Relaxed structures from a DFT study of interstitial H in amorphous In-Nb oxide (In:Nb = 5:1)

They can include metastable forms and reference structures, such as a clean host or a free molecule. Learned potentials proposed many of the starting structures, and made any amorphous part.

A periodic cell (HIn50Nb10O100, charge +1), relaxed in r2SCAN:
161
Lattice="12.8415 0 0 0 12.8415 0 0 0 12.8415" pbc="T T T"
O 5.919 1.652 0.277
O 7.165 8.848 0.358
O 5.285 4.694 0.688
O 8.281 5.934 0.71
O 4.245 8.088 0.677
In 1.439 4.205 0.789
O 12.503 5.396 0.819
In 9.313 4.056 0.933
O 12.644 1.179 0.994
O 2.811 2.642 1.01
In 0.43 11.751 1.002
In 9.77 12.446 1.006
O 12.611 9.576 1.134
O 7.551 12.314 1.183
O 9.798 10.322 1.319
O 2.44 12.444 1.292
O 2.381 6.023 1.576
In 1.329 8.062 1.587
In 7.626 10.29 1.807
In 3.828 11.029 2.043
In 6.722 1.398 2.134
O 7.654 3.412 2.121
O 10.281 7.015 2.263
H 2.891 5.879 2.428
In 3.389 1.313 2.459
In 11.588 2.203 2.484
Nb 8.334 6.852 2.519
In 11.191 8.892 2.532
O 10 0.817 2.646
O 0.427 3.64 2.634
O 6.358 6.65 2.559
O 5.066 12.825 2.615
O 10.45 3.965 2.677
In 4.822 8.058 2.725
O 2.744 9.182 2.702
O 5.638 10.044 2.674
In 5.72 4.638 2.783
In 11.906 5.611 2.841
O 12.759 11.663 3.013
O 4.992 2.678 3.061
O 12.826 7.517 3.088
O 8.196 8.676 3.076
O 3.986 5.957 3.557
O 8.593 5.671 3.835
O 7.963 11.511 3.943
In 8.581 3.565 4.026
O 7.362 1.475 4.107
O 12.524 1.338 4.193
O 3.539 11.366 4.25
O 10.581 9.526 4.341
In 5.782 11.587 4.286
O 2.69 1.519 4.402
In 1.139 3.02 4.449
In 9.113 0.459 4.606
Nb 12.514 12.347 4.678
O 6.601 4.088 4.8
O 4.421 8.349 4.824
O 12.364 4.946 4.892
In 2.547 9.602 4.896
In 8.546 9.748 4.889
In 5.577 2.194 5.032
O 9.806 2.485 5.224
O 2.507 4.527 5.24
Nb 3.526 6.253 5.402
O 0.529 10.24 5.371
O 10.789 12.113 5.378
O 7.63 7.689 5.579
O 6.425 10.066 5.691
O 5.333 0.222 5.821
O 2.217 7.564 5.76
In 11.706 8.954 5.92
In 3.097 12.816 5.854
O 5.385 6.386 6.006
O 10.448 6.867 5.971
O 0.859 12.752 6.134
Nb 5.79 8.379 6.3
O 1.003 2.78 6.515
O 4.525 3.193 6.577
Nb 11.992 5.607 6.564
O 8.635 0.436 6.728
In 6.568 4.79 6.766
O 9.409 9.371 6.809
O 2.891 10.88 6.821
Nb 8.941 7.478 6.949
O 12.624 7.467 7.042
Nb 2.794 3.596 7.082
In 9.618 2.622 7.316
O 3.277 5.566 7.294
O 7.549 3.049 7.421
O 11.306 1.231 7.506
O 10.732 4.572 7.472
In 0.915 10.813 7.501
In 10.23 12.077 7.538
In 6.753 12.698 7.545
O 2.661 1.342 7.566
O 4.5 8.466 7.612
O 11.69 10.341 7.572
O 0.644 5.162 7.678
Nb 0.347 1.374 7.814
O 8.215 5.868 7.773
In 1.732 7.153 7.914
O 7.097 8.277 7.94
O 5.537 11.141 8.283
O 8.329 11.425 8.517
O 5.637 1.219 8.625
O 5.745 5.08 8.673
O 1.702 9.161 8.719
In 3.742 10.153 8.727
O 0.513 12.514 8.72
O 9.911 7.591 8.768
O 2.828 3.622 9.001
O 0.37 2.562 9.147
In 6.974 10.035 9.214
In 3.747 0.821 9.255
In 6.734 2.801 9.324
In 10.732 9.447 9.259
In 9.895 5.487 9.392
In 6.659 6.788 9.412
O 9.529 3.402 9.505
O 10.733 11.761 9.591
In 0.833 4.545 9.801
O 2.119 6.293 9.799
O 2.994 11.823 9.777
In 3.993 5.13 9.911
O 8.178 1.289 9.956
O 11.841 5.566 10.279
In 8.848 11.972 10.546
O 6.747 8.54 10.585
O 12.346 9.617 10.599
In 12.615 11.849 10.604
O 11.238 1.498 10.669
O 8.233 6.136 10.717
O 3.764 9.174 10.659
O 5.625 3.613 10.861
In 1.67 9.009 10.909
O 9.407 9.821 10.934
O 6.887 11.344 11.022
Nb 9.461 2.219 11.073
O 5.293 6.351 11.157
O 4.024 1.049 11.32
O 0.911 0.61 11.46
O 0.526 3.499 11.782
In 8.5 8.019 11.819
O 3.005 4.595 11.864
In 2.892 12.218 11.876
Nb 12.491 1.884 12.044
O 8.334 3.496 11.989
In 12.174 6.568 12.045
O 1.34 10.852 12.017
O 9.13 0.508 12.093
In 6.827 5.012 12.074
In 5.331 9.217 12.071
O 10.533 7.761 12.302
In 4.338 2.881 12.421
O 1.177 7.589 12.354
In 11.089 9.772 12.416
In 6.113 12.634 12.358
O 11.531 11.865 12.565
O 10.682 2.734 12.78
In 3.909 6.205 12.823
O 4.605 11.152 12.827

A periodic cell (HIn50Nb10O100, charge +1), relaxed in HSE06:
161
Lattice="12.8415 0 0 0 12.8415 0 0 0 12.8415" pbc="T T T"
In 3.985 6.147 0.03
O 5.856 1.575 0.292
O 7.159 8.871 0.325
O 5.342 4.646 0.697
O 8.288 5.879 0.75
O 4.264 8.044 0.694
In 1.446 4.194 0.804
O 12.515 5.377 0.815
O 12.652 1.231 1
O 2.845 2.666 1.021
In 9.302 4.005 0.953
In 0.444 11.754 1.004
In 9.771 12.441 1.009
O 12.605 9.6 1.157
O 7.561 12.292 1.209
O 9.793 10.322 1.313
O 2.456 12.441 1.284
O 2.394 6.015 1.55
In 1.335 8.07 1.562
In 7.637 10.259 1.806
In 3.823 11.02 2.047
In 6.7 1.394 2.141
O 7.663 3.364 2.143
O 10.275 6.996 2.279
In 3.408 1.309 2.439
H 2.886 5.881 2.408
In 11.607 2.19 2.525
Nb 8.341 6.811 2.514
In 11.194 8.86 2.523
O 6.362 6.629 2.562
O 5.06 12.808 2.621
O 10.029 0.789 2.657
O 0.444 3.643 2.666
O 10.46 3.935 2.671
In 4.841 8.052 2.735
O 2.737 9.185 2.686
O 5.637 10.037 2.658
In 5.723 4.628 2.804
In 11.912 5.592 2.829
O 12.83 7.494 3.023
O 12.807 11.72 3.023
O 5.005 2.671 3.08
O 8.183 8.637 3.057
O 3.98 5.952 3.545
O 8.584 5.638 3.819
In 8.571 3.546 4.042
O 7.956 11.482 3.963
O 7.356 1.443 4.103
O 12.535 1.35 4.224
O 10.573 9.503 4.317
O 3.547 11.337 4.256
In 5.781 11.566 4.277
O 2.701 1.481 4.375
In 1.19 2.99 4.449
In 9.107 0.438 4.605
Nb 12.528 12.359 4.685
O 6.612 4.066 4.842
O 4.411 8.324 4.815
O 12.31 5.005 4.896
In 2.536 9.593 4.892
In 8.533 9.705 4.864
In 5.588 2.178 5.038
O 9.771 2.472 5.246
O 2.542 4.504 5.213
Nb 3.518 6.253 5.38
O 0.517 10.264 5.377
O 10.81 12.123 5.374
O 7.615 7.67 5.601
O 2.217 7.56 5.743
O 6.395 10.026 5.662
O 5.334 0.206 5.808
In 3.101 12.799 5.846
In 11.665 9.012 5.932
O 5.359 6.375 5.996
O 10.382 6.867 6.004
O 0.863 12.767 6.132
Nb 5.78 8.362 6.297
O 1.046 2.794 6.516
Nb 11.934 5.649 6.549
O 4.542 3.179 6.584
O 8.623 0.411 6.715
In 6.541 4.787 6.81
O 9.401 9.369 6.772
O 2.869 10.879 6.823
Nb 8.909 7.499 6.98
O 12.592 7.499 6.984
Nb 2.823 3.605 7.07
O 3.227 5.567 7.244
In 9.637 2.66 7.328
O 11.327 1.259 7.502
O 7.579 3.098 7.505
O 10.698 4.6 7.469
In 0.906 10.824 7.507
In 10.231 12.114 7.538
In 6.752 12.655 7.519
O 2.675 1.324 7.559
O 4.497 8.479 7.584
O 11.674 10.371 7.583
O 0.56 5.215 7.681
Nb 0.365 1.383 7.805
O 8.189 5.899 7.816
In 1.685 7.151 7.889
O 7.079 8.3 7.941
O 5.53 11.119 8.267
O 8.334 11.415 8.515
O 5.661 1.167 8.624
O 5.667 5.187 8.663
O 1.68 9.155 8.711
In 3.732 10.136 8.717
O 0.517 12.533 8.717
O 9.9 7.633 8.778
O 2.827 3.659 8.958
O 0.386 2.571 9.117
In 3.76 0.789 9.23
In 6.968 10.055 9.22
In 10.726 9.485 9.271
In 6.759 2.712 9.362
In 9.889 5.513 9.401
In 6.659 6.806 9.427
O 9.595 3.426 9.554
O 10.726 11.798 9.583
In 0.794 4.562 9.765
O 2.096 6.277 9.764
O 3.023 11.803 9.778
O 8.257 1.296 9.943
In 3.969 5.162 9.922
O 11.823 5.582 10.301
In 8.852 12.011 10.534
O 6.73 8.563 10.578
O 12.336 9.68 10.596
In 12.59 11.896 10.607
O 11.269 1.501 10.69
O 8.241 6.174 10.736
O 3.739 9.157 10.653
O 5.677 3.601 10.846
In 1.647 9.044 10.905
O 9.421 9.856 10.94
O 6.905 11.398 10.99
Nb 9.51 2.234 11.08
O 5.32 6.339 11.19
O 3.938 1.094 11.276
O 0.891 0.619 11.475
O 0.56 3.5 11.777
In 8.504 8.077 11.792
O 3.065 4.592 11.857
In 2.898 12.229 11.865
O 8.347 3.474 11.998
O 1.349 10.874 12.018
O 9.154 0.521 12.104
Nb 12.508 1.909 12.06
In 6.858 4.998 12.061
In 12.145 6.565 12.07
In 5.293 9.17 12.07
O 1.107 7.641 12.341
O 10.528 7.791 12.309
In 4.349 2.866 12.388
In 11.107 9.791 12.426
In 6.142 12.557 12.426
O 11.546 11.874 12.593
O 10.699 2.764 12.747
O 4.598 11.125 12.818

A periodic cell (HIn50Nb10O100, charge -1), relaxed in r2SCAN:
161
Lattice="12.8415 0 0 0 12.8415 0 0 0 12.8415" pbc="T T T"
In 3.911 6.157 0.025
O 5.928 1.624 0.277
O 7.165 8.843 0.333
O 5.314 4.653 0.686
O 8.305 5.932 0.708
O 4.254 8.09 0.658
In 1.464 4.279 0.843
O 12.404 5.359 0.823
O 12.672 1.176 0.986
O 2.798 2.634 0.996
In 9.343 4.07 0.955
In 0.429 11.692 1.039
O 12.665 9.53 1.128
In 9.835 12.408 1.054
O 7.576 12.289 1.175
O 9.803 10.279 1.298
O 2.426 12.404 1.298
O 2.376 6.05 1.434
In 1.373 7.923 1.556
In 7.63 10.265 1.793
In 6.763 1.386 2.13
O 7.672 3.405 2.12
In 3.84 11 2.052
O 10.275 7.052 2.269
In 3.403 1.305 2.432
In 11.584 2.215 2.442
O 6.364 6.648 2.507
Nb 8.338 6.852 2.521
In 11.24 8.923 2.546
O 9.917 0.913 2.611
O 0.419 3.651 2.637
O 5.072 12.81 2.593
O 10.451 3.973 2.711
In 4.789 8.019 2.71
O 2.732 9.161 2.687
O 5.653 10.012 2.652
In 5.712 4.637 2.785
O 12.136 11.703 2.805
In 11.889 5.625 2.856
O 5.024 2.658 3.015
O 12.832 7.505 3.09
O 8.171 8.669 3.083
O 4.094 5.927 3.627
O 8.585 5.656 3.829
O 7.993 11.502 3.94
In 8.57 3.538 4.034
H 1.44 11.989 3.95
O 12.598 1.314 4.091
O 7.37 1.448 4.119
O 3.67 11.28 4.269
In 5.818 11.571 4.285
O 2.809 1.596 4.415
In 1.165 3.014 4.425
O 10.553 9.452 4.358
Nb 12.553 12.315 4.507
In 9.157 0.441 4.616
O 6.593 4.058 4.801
O 4.434 8.343 4.817
O 12.351 4.942 4.902
In 2.507 9.593 4.857
In 8.544 9.731 4.901
In 5.53 2.16 4.999
O 9.819 2.481 5.233
O 2.495 4.517 5.242
O 0.478 10.176 5.335
Nb 3.534 6.231 5.384
O 10.833 12.091 5.436
O 7.632 7.67 5.576
O 2.217 7.556 5.732
O 6.467 10.05 5.699
O 5.319 0.208 5.812
In 2.984 12.777 5.753
In 11.683 8.922 5.944
O 10.438 6.829 5.996
O 5.397 6.386 6.051
O 0.759 12.774 6.195
Nb 5.771 8.366 6.291
O 0.992 2.761 6.484
O 4.545 3.208 6.567
Nb 11.995 5.575 6.582
O 8.623 0.443 6.729
In 6.52 4.744 6.777
O 9.404 9.336 6.833
O 2.838 10.877 6.782
Nb 8.921 7.445 6.952
Nb 2.792 3.568 7.069
O 12.621 7.429 7.057
In 9.605 2.606 7.324
O 3.282 5.545 7.289
O 7.548 3.038 7.438
O 2.679 1.342 7.521
O 10.729 4.54 7.492
In 0.866 10.845 7.455
In 10.234 12.068 7.515
In 6.731 12.688 7.51
O 11.277 1.25 7.552
O 4.474 8.479 7.595
O 11.679 10.304 7.589
O 0.658 5.124 7.671
Nb 0.325 1.346 7.785
O 8.2 5.838 7.781
In 1.752 7.145 7.887
O 7.08 8.256 7.94
O 5.521 11.126 8.256
O 8.316 11.417 8.503
O 5.661 1.2 8.65
O 5.735 5.079 8.688
O 1.685 9.165 8.686
In 3.709 10.168 8.694
O 0.502 12.513 8.748
O 9.892 7.566 8.786
O 2.863 3.592 8.982
O 0.411 2.551 9.125
In 3.741 0.847 9.228
In 6.96 10.032 9.193
In 10.704 9.438 9.258
In 6.791 2.76 9.355
In 9.883 5.459 9.393
In 6.655 6.776 9.419
O 9.489 3.381 9.535
O 10.716 11.777 9.579
In 0.857 4.52 9.796
O 2.122 6.278 9.773
O 3.006 11.841 9.755
In 4 5.127 9.91
O 8.209 1.252 10.002
O 11.834 5.513 10.261
In 8.843 11.971 10.545
O 6.742 8.541 10.569
O 3.746 9.186 10.631
O 12.327 9.637 10.576
In 12.593 11.865 10.613
O 11.28 1.53 10.691
O 8.231 6.125 10.722
O 5.698 3.587 10.875
In 1.643 9.015 10.872
O 9.404 9.825 10.935
O 6.882 11.343 11.008
Nb 9.495 2.197 11.123
O 5.306 6.349 11.18
O 4.021 1.046 11.306
O 0.94 0.627 11.448
O 0.57 3.536 11.811
O 3.081 4.538 11.787
In 8.498 8.021 11.805
In 2.888 12.212 11.858
O 8.369 3.481 12.025
In 12.147 6.518 12.03
O 1.331 10.859 11.99
O 9.195 0.486 12.123
Nb 12.553 1.908 12.057
In 6.845 5 12.083
In 5.312 9.19 12.051
O 1.076 7.613 12.272
O 10.525 7.744 12.259
In 4.352 2.867 12.409
In 11.122 9.736 12.412
In 6.114 12.602 12.376
O 11.548 11.832 12.563
O 10.721 2.737 12.815
O 4.595 11.139 12.816

A periodic cell (HIn50Nb10O100, charge -1), relaxed in HSE06:
161
Lattice="12.8415 0 0 0 12.8415 0 0 0 12.8415" pbc="T T T"
In 3.958 6.1 0.054
O 5.849 1.546 0.289
O 7.157 8.87 0.297
O 5.355 4.615 0.692
O 8.309 5.87 0.748
O 4.273 8.038 0.677
O 12.405 5.338 0.825
In 1.454 4.259 0.867
O 12.665 1.243 0.999
O 2.827 2.653 0.999
In 9.332 4.007 0.966
In 0.447 11.676 1.019
In 9.813 12.416 1.033
O 12.644 9.537 1.132
O 7.575 12.269 1.198
O 9.799 10.296 1.297
O 2.435 12.397 1.302
O 2.367 6.037 1.38
In 1.387 7.913 1.534
In 7.643 10.234 1.791
In 6.728 1.381 2.132
O 7.68 3.348 2.129
In 3.836 10.988 2.055
O 10.271 7.018 2.291
In 3.418 1.304 2.412
In 11.611 2.188 2.519
O 6.37 6.625 2.521
Nb 8.344 6.799 2.516
In 11.245 8.872 2.531
O 9.968 0.858 2.63
O 5.656 10.004 2.633
O 5.058 12.793 2.601
O 0.437 3.651 2.682
O 10.46 3.927 2.7
In 4.812 8.014 2.718
O 2.725 9.157 2.675
In 5.706 4.626 2.801
In 11.892 5.596 2.849
O 12.291 11.721 2.843
O 5.037 2.65 3.027
O 12.839 7.475 3.028
O 8.17 8.623 3.057
O 4.09 5.911 3.625
O 8.578 5.612 3.813
In 8.552 3.507 4.041
O 7.985 11.469 3.955
O 12.635 1.309 4.142
O 7.367 1.419 4.106
H 1.519 12.081 4.074
O 10.555 9.447 4.321
O 3.682 11.236 4.27
In 5.816 11.547 4.276
O 2.845 1.586 4.402
In 1.215 2.989 4.441
Nb 12.591 12.306 4.547
In 9.15 0.415 4.613
O 6.6 4.03 4.836
O 4.434 8.312 4.809
O 12.298 4.993 4.907
In 2.502 9.581 4.858
In 8.535 9.684 4.866
In 5.533 2.139 5.001
O 9.788 2.466 5.245
O 2.535 4.492 5.227
O 0.474 10.23 5.335
Nb 3.534 6.231 5.372
O 10.855 12.108 5.437
O 7.621 7.651 5.595
O 2.223 7.557 5.717
O 6.446 10.009 5.669
In 2.956 12.756 5.722
O 5.327 0.186 5.792
In 11.647 9.005 5.947
O 5.378 6.372 6.043
O 10.366 6.831 6.017
Nb 5.769 8.348 6.285
O 0.741 12.796 6.253
O 1.031 2.782 6.505
O 4.576 3.192 6.582
Nb 11.93 5.63 6.56
O 8.612 0.421 6.712
In 6.501 4.738 6.812
O 9.408 9.338 6.783
O 2.814 10.88 6.782
Nb 8.893 7.469 6.982
O 12.583 7.48 6.977
Nb 2.83 3.564 7.061
O 3.235 5.549 7.244
In 9.627 2.646 7.329
O 2.699 1.334 7.516
O 7.586 3.091 7.519
O 10.693 4.578 7.484
In 0.863 10.877 7.485
In 10.236 12.109 7.509
In 6.731 12.642 7.475
O 11.291 1.288 7.559
O 4.479 8.489 7.565
O 11.674 10.343 7.601
O 0.557 5.207 7.681
Nb 0.331 1.369 7.799
O 8.18 5.875 7.825
In 1.694 7.146 7.856
O 7.067 8.28 7.939
O 5.508 11.108 8.244
O 8.317 11.402 8.49
O 5.686 1.146 8.636
O 5.668 5.173 8.676
O 1.662 9.16 8.679
In 3.7 10.139 8.683
O 9.889 7.615 8.79
O 0.504 12.551 8.776
O 2.848 3.644 8.937
O 0.411 2.58 9.114
In 3.764 0.785 9.189
In 6.948 10.052 9.198
In 10.702 9.482 9.267
In 6.803 2.674 9.382
In 9.883 5.494 9.403
In 6.66 6.79 9.432
O 9.585 3.411 9.579
O 10.703 11.806 9.564
O 2.096 6.28 9.738
In 0.814 4.553 9.767
O 3.023 11.806 9.752
In 3.97 5.175 9.902
O 8.295 1.27 9.955
O 11.818 5.549 10.29
In 8.84 12.012 10.52
O 6.721 8.563 10.56
O 3.719 9.158 10.626
O 12.314 9.699 10.579
In 12.557 11.921 10.626
O 11.31 1.503 10.716
O 8.239 6.162 10.739
O 5.75 3.569 10.86
In 1.617 9.041 10.867
O 9.412 9.858 10.936
O 6.894 11.402 10.97
Nb 9.545 2.218 11.109
O 3.944 1.077 11.248
O 5.33 6.34 11.205
O 0.92 0.631 11.489
O 0.594 3.54 11.811
O 3.139 4.531 11.759
In 8.496 8.076 11.775
In 2.888 12.224 11.842
O 8.378 3.457 12.02
In 5.271 9.136 12.05
O 1.343 10.872 11.992
O 9.191 0.503 12.117
Nb 12.561 1.936 12.08
In 6.867 4.983 12.07
In 12.117 6.526 12.067
O 1.02 7.655 12.265
O 10.509 7.773 12.277
In 4.354 2.849 12.363
In 11.123 9.757 12.42
In 6.135 12.525 12.435
O 11.555 11.845 12.589
O 10.73 2.772 12.754
O 4.582 11.109 12.805

A periodic cell (HIn50Nb10O100, charge +1), relaxed in r2SCAN:
161
Lattice="12.8415 0 0 0 12.8415 0 0 0 12.8415" pbc="T T T"
In 3.975 6.231 0.018
O 4.596 11.173 0.034
O 5.921 1.68 0.302
O 7.21 8.877 0.307
O 5.336 4.698 0.689
O 8.295 5.87 0.705
O 4.348 8.133 0.665
In 9.287 3.99 0.94
In 1.552 4.371 0.95
O 2.808 2.679 1.035
O 12.688 5.774 1.048
In 0.476 11.937 1.013
In 9.765 12.44 0.986
O 12.634 1.277 1.095
O 12.554 9.1 1.071
O 7.561 12.323 1.144
O 9.809 10.317 1.296
O 2.477 12.562 1.421
O 2.453 6.203 1.473
In 7.59 10.297 1.782
In 1.225 7.837 1.876
In 3.778 10.991 2.041
In 6.736 1.373 2.145
O 7.669 3.372 2.13
O 10.289 6.992 2.207
In 3.432 1.342 2.483
O 6.372 6.674 2.535
Nb 8.323 6.825 2.478
In 11.057 8.918 2.517
O 9.984 0.848 2.61
O 5.094 12.82 2.627
In 11.594 2.22 2.663
O 0.432 3.701 2.708
O 10.459 3.974 2.662
In 4.751 8.014 2.722
O 5.615 10.021 2.685
In 5.705 4.66 2.782
O 2.721 9.113 2.772
O 12.624 11.578 2.92
O 5.02 2.696 3.037
In 11.818 5.64 2.989
O 8.249 8.67 3.007
O 12.668 7.599 3.539
O 4.112 5.948 3.669
O 8.614 5.668 3.817
O 7.962 11.49 3.887
In 8.553 3.554 4.041
O 7.351 1.475 4.134
O 12.687 1.247 4.163
O 3.534 11.372 4.259
In 5.774 11.58 4.263
O 10.576 9.551 4.372
O 2.837 1.581 4.473
In 1.228 3.015 4.479
In 9.115 0.445 4.554
Nb 12.552 12.232 4.649
O 6.603 4.096 4.8
O 4.496 8.369 4.849
In 8.532 9.725 4.834
In 2.621 9.59 4.937
In 5.525 2.199 5.008
O 12.316 4.88 4.968
O 9.855 2.462 5.152
O 2.557 4.525 5.3
O 0.571 10.277 5.26
O 10.826 12.129 5.328
Nb 3.585 6.229 5.44
O 7.682 7.77 5.59
In 11.996 8.706 5.574
O 5.333 0.217 5.799
O 2.289 7.57 5.795
O 6.42 10.151 5.768
In 3.09 12.796 5.881
O 10.472 6.971 6.03
O 5.432 6.406 6.113
O 0.869 12.711 6.133
Nb 5.843 8.405 6.289
O 1.123 2.752 6.549
O 4.62 3.208 6.62
Nb 11.978 5.585 6.625
O 8.668 0.354 6.662
In 6.66 4.807 6.76
O 9.279 9.569 6.841
O 2.826 10.826 6.834
O 12.716 7.403 7.012
Nb 8.991 7.632 7.032
Nb 2.885 3.553 7.139
In 9.685 2.569 7.269
In 9.996 11.662 7.33
O 11.42 1.391 7.433
O 7.66 3.073 7.423
O 3.295 5.551 7.369
O 10.647 4.612 7.483
O 11.697 10.138 7.45
In 0.836 10.783 7.503
In 6.72 12.763 7.463
O 2.753 1.23 7.622
O 4.609 8.547 7.665
Nb 0.386 1.366 7.818
O 0.574 5.099 7.763
O 8.243 5.977 7.761
In 1.755 7.083 7.959
O 7.127 8.336 7.966
O 5.25 11.42 8.438
O 8.074 11.439 8.48
O 5.652 1.292 8.56
O 5.833 5.012 8.692
O 1.641 9.102 8.732
In 3.617 10.085 8.729
O 0.442 12.486 8.705
O 9.969 7.654 8.804
O 2.852 3.587 9.023
In 3.911 0.457 9.214
O 0.444 2.471 9.248
In 6.688 10.101 9.168
In 6.735 2.841 9.297
In 10.865 9.47 9.295
In 9.875 5.476 9.399
In 6.639 6.81 9.39
O 10.562 11.771 9.364
O 9.647 3.348 9.516
In 0.814 4.455 9.842
O 2.127 6.165 9.831
In 4.051 5.048 9.949
O 2.768 11.682 9.9
O 8.155 1.308 9.954
O 11.789 5.453 10.352
O 6.707 8.585 10.544
In 8.729 11.953 10.465
In 12.281 12.201 10.525
O 12.419 9.991 10.631
O 8.234 6.16 10.688
O 3.756 9.148 10.66
O 11.331 1.407 10.751
O 5.646 3.586 10.885
O 9.473 9.913 10.923
Nb 9.483 2.188 11.04
H 1.574 6.892 11.026
In 1.658 9.353 10.953
O 6.793 11.326 11.033
O 5.323 6.34 11.132
O 4.129 0.924 11.304
O 0.869 0.537 11.644
O 1.099 7.469 11.736
In 8.495 8.126 11.701
O 3.079 4.586 11.872
O 9.189 0.447 12.021
O 8.358 3.453 11.961
O 0.544 3.611 11.954
In 2.844 12.25 11.958
In 6.852 5.01 12.057
In 12.064 6.502 12.107
O 10.521 7.802 12.092
In 5.337 9.28 12.072
Nb 12.52 1.984 12.176
In 6.037 12.671 12.346
In 4.337 2.869 12.427
In 11.147 9.783 12.427
O 1.606 10.689 12.554
O 11.561 11.863 12.639
O 10.725 2.784 12.727

A periodic cell (HIn50Nb10O100, charge +1), relaxed in HSE06:
161
Lattice="12.8415 0 0 0 12.8415 0 0 0 12.8415" pbc="T T T"
O 4.588 11.131 0.041
In 3.978 6.156 0.064
O 5.86 1.627 0.331
O 7.192 8.902 0.303
O 5.359 4.664 0.704
O 8.303 5.836 0.732
O 4.341 8.058 0.71
In 9.325 3.981 0.949
In 1.486 4.309 0.91
O 12.485 5.445 0.894
O 2.835 2.707 1.042
O 12.562 9.05 1.03
In 0.501 11.998 1.004
In 9.768 12.43 0.998
O 12.671 1.323 1.089
O 7.573 12.312 1.157
O 2.308 6.182 1.329
O 9.832 10.307 1.33
O 2.514 12.573 1.395
In 7.623 10.281 1.793
In 1.318 7.913 1.859
In 6.744 1.376 2.145
O 7.705 3.337 2.13
In 3.79 11.01 2.063
O 10.289 6.957 2.194
In 3.468 1.351 2.457
O 6.4 6.643 2.545
Nb 8.351 6.792 2.487
In 11.144 8.825 2.531
O 10.036 0.796 2.64
O 5.104 12.813 2.635
In 11.617 2.201 2.669
O 0.452 3.694 2.748
O 10.466 3.927 2.678
In 4.827 8.029 2.745
O 5.633 10.028 2.678
In 5.709 4.655 2.798
O 2.755 9.151 2.778
In 11.873 5.589 2.917
O 12.735 11.615 2.943
O 8.233 8.627 3.005
O 5.043 2.696 3.062
O 12.747 7.491 3.352
O 4.093 5.99 3.612
O 8.628 5.655 3.825
O 7.962 11.451 3.895
In 8.566 3.548 4.038
O 7.365 1.445 4.119
O 12.677 1.262 4.194
O 10.583 9.496 4.339
O 3.547 11.354 4.275
In 5.787 11.57 4.261
O 2.835 1.536 4.429
In 1.288 2.984 4.469
In 9.125 0.429 4.566
Nb 12.569 12.252 4.656
O 6.63 4.083 4.824
In 8.537 9.689 4.812
O 4.496 8.371 4.851
In 2.596 9.594 4.948
In 5.572 2.187 5.014
O 12.239 4.957 4.969
O 9.801 2.454 5.201
O 2.624 4.514 5.238
O 0.537 10.286 5.311
O 10.855 12.106 5.341
Nb 3.586 6.242 5.392
O 7.662 7.794 5.626
O 5.341 0.209 5.787
O 2.303 7.566 5.774
In 11.829 8.885 5.801
O 6.378 10.142 5.777
In 3.105 12.791 5.87
O 5.412 6.407 6.079
O 10.42 7.029 6.094
O 0.882 12.729 6.124
Nb 5.821 8.416 6.301
O 1.188 2.781 6.536
O 8.621 0.267 6.625
O 4.651 3.198 6.611
Nb 11.935 5.658 6.602
In 6.62 4.806 6.785
O 9.3 9.586 6.801
O 2.82 10.824 6.835
O 12.706 7.452 6.973
Nb 2.928 3.588 7.112
Nb 8.935 7.643 7.083
In 9.723 2.675 7.293
O 3.262 5.558 7.304
In 9.949 11.652 7.343
O 11.459 1.49 7.409
In 6.7 12.698 7.446
O 7.686 3.127 7.491
O 10.623 4.685 7.491
O 11.697 10.187 7.54
In 0.855 10.829 7.532
O 2.771 1.197 7.609
O 0.522 5.159 7.731
O 4.587 8.534 7.655
Nb 0.406 1.395 7.79
O 8.212 6.004 7.778
In 1.735 7.089 7.928
O 7.098 8.363 7.993
O 5.241 11.382 8.444
O 8.063 11.427 8.51
O 5.678 1.238 8.566
O 5.777 5.085 8.692
O 1.63 9.107 8.729
In 3.609 10.063 8.732
O 0.416 12.528 8.694
O 9.927 7.718 8.825
O 2.884 3.611 8.966
In 3.91 0.445 9.203
O 0.479 2.5 9.194
In 6.68 10.119 9.226
In 6.741 2.785 9.312
In 9.871 5.504 9.424
In 6.619 6.825 9.426
In 10.826 9.506 9.365
O 10.538 11.792 9.368
O 9.695 3.375 9.551
In 0.77 4.484 9.784
O 2.114 6.152 9.792
O 2.764 11.672 9.881
O 8.199 1.331 9.97
In 4.04 5.058 9.963
O 11.779 5.488 10.339
In 8.724 12.002 10.479
In 12.264 12.216 10.515
O 6.678 8.595 10.573
O 12.398 10.03 10.648
O 11.343 1.417 10.731
O 8.23 6.191 10.701
O 3.729 9.154 10.678
O 5.693 3.574 10.879
In 1.631 9.364 10.949
H 1.523 6.902 10.992
O 9.454 9.961 10.968
O 6.804 11.386 11.025
Nb 9.509 2.208 11.051
O 5.327 6.324 11.176
O 4.104 0.91 11.286
O 0.848 0.509 11.652
O 1.042 7.481 11.674
In 8.485 8.165 11.71
O 3.125 4.548 11.844
O 0.591 3.531 11.863
In 2.85 12.222 11.938
O 9.221 0.472 12.039
O 8.391 3.461 11.973
In 6.867 4.998 12.07
In 12.034 6.523 12.109
O 10.514 7.842 12.061
In 5.286 9.213 12.109
Nb 12.518 1.974 12.155
In 4.34 2.843 12.396
In 6.028 12.621 12.403
In 11.145 9.809 12.466
O 1.599 10.695 12.554
O 10.744 2.771 12.709
O 11.569 11.88 12.675
